First-principles data

HfCl4 adsorbed on amorphous Al2O3 with 7.2 F per nm², coverage 0.90 per nm², intact; RPA+rSE@PBEsol//r²SCAN+rVV10 (remark: not checked against measurements; one small patch, and a learned potential made the glass; the surface is metastable, as it has a lower form; at best metastable, as a reacted form is lower in r2SCAN+rVV10); adsorption energy (negative if bound) -1.54 eV
the gas-phase dissociative electron attachment e⁻ + SiHFI → SiFI⁻ + H; ωB97M-V//ωB97X-D3(BJ) (remark: not checked against measurements); thermochemical threshold energy at 0 K 0.72 eV
α-cristobalite SiO2(101) with 4.9 single silanols per nm², etch step (*O)SiF3 + H2S(g) → *OH + SiF3(SH)(g) (H2S breaking the last Si-O back bond; once the site has reacted with 2 HF), 1.63 nm² cell; HSE06-D3(BJ)//r²SCAN+rVV10 with a ωB97M-V cluster correction (remark: not checked against measurements); adsorption energy before reaction (negative if bound) -0.49 eV; reaction energy (from the separated reactants to the separated products) 0.87 eV; reaction energy (from the separated reactants to the adsorbed products, before desorption) 0.29 eV; desorption energy of the gaseous product 0.58 eV
Mg at the Σ17 (410)[001] symmetric tilt grain boundary in fcc Cu, areal solute density 1.26 atoms/nm²; RPBE (remark: the same calculation in r2SCAN missed its lab check); segregation energy from its most stable site in bulk Cu (negative if bound) (most stable site) -0.85 eV